At the r2SCAN level, monoclinic ordered Al2In0.5Ga0.5NAs2 (space group Cm) shows a mean density of states in a window of roughly ±0.4 eV centred on EF of 0.103 states/eV per atom.
At the HSE06 level, tetragonal BaCuTe2 (space group P4/nmm) shows a calculated energy gap of 0.00 eV.
At the PBEsol level, Sb substituting for Se (site 7 of 7) in Cd4Zn4Se7Te (space group P3m1) (4.76% Sb) (remark: doubtful) shows a net spin magnetic moment per cell of 0.101 Bohr magnetons and a largest atomic spin magnetic moment of 0.019 Bohr magnetons.
According to HSE06, the (101) surface of tetragonal VPt (space group P4/mmm) (film thickness 19.8 Å) (remark: doubtful: it includes the strain energy of another functional's geometry) has a surface energy σ of 2.65 J/m².